DFT results

At the revPBE level, a free-standing 2D crystal of PbMnCl2I2 (in-plane strain: +4.8%, biaxial) shows a conduction band minimum below the vacuum level of 3.8 eV.